Computed values

According to r2SCAN ΔSCF, an O atom (neighbours Ga at 1.78 Å (which has 4 O), Ga at 1.88 Å (5 O), Zn at 2.01 Å (4 O); 2.55 Å from the defect) at an O vacancy holding one H (charge -1; as H on metal; the missing O was bonded to 1 Ga and 2 Zn; nearest metals Zn at 1.6 Å, Ga at 1.7 Å, Zn at 2.1 Å, Zn at 2.8 Å and Zn at 3.7 Å) in InGaZnO4 (amorphous, low density, 5.24 g/cm³) (remark: not checked against measurements; a learned potential made the glass; it may ionize in a larger cell; metals trap two of the electrons, and in HSE06 such forms are almost never as stable as charge +1; without the cell's charged background, about 0.2 eV higher per unit of positive charge) has an O 1s core-level binding energy shift relative to the O average in the defect-free film of -0.88 eV.